Calculated properties

formula  space group  case  observed  functional  remark  magnetization M [μB/atom]
CuCr2S4  P2/m  -  CuCr2S4 (normal spinel, Fd-3m): saturation moment per atom 0.654 μB  SCAN  -  0.73
MnRuGe  P63/mmc  -  -  DFT-PBEsol  -  0.87
C10H24Cu2N4O8  P-1  -  -  TPSS  not the ground state  0.00
IrCo4Ni2  R3m  -2% biaxial strain in the (0001) plane  -  DFT-PBEsol  -  1.11
Ti2Ag3  I4/mmm  at 15 GPa  -  AM05  -  0.08
FeSnPb  Ima2  AFM stacking of FM (100) layers  -  r2SCAN+rVV10  -  0.00
Ca3Mn2CoRu3As6  F222  -  -  DFT-PBEsol  -  0.22
MgCrSi4O10  P4/ncc  -  -  vdW-DF-cx  -  0.25
VSn2SSe5  P3m1  at the lattice parameters of TaSn2SSe5  -  r2SCAN+D3(BJ)  -  0.11
Fe3Co2Pt4Ni3  P2/m  -  -  DFT-PBEsol  -  1.31
CaBi3Fe3TiO12  R3  at the lattice parameters of SrBi3Fe3TiO12  -  hybrid DFT (HSE06)  -  0.75
CmPd3  Pm-3m  -  -  r2SCAN+SOC  -  0.00
YTiF6  Fm-3m  -  -  r2SCAN-L  -  0.12
VNi2Te6  C2/m  at 1.5 GPa  -  HSE12s  -  0.24
Sc3CoRh2Pt6  C2/m  ε_biax = -2.4% in the (001) plane  -  BEEF-vdW  -  0.17
IrAuF6  R-3  -  -  r2SCAN+SOC  -  0.17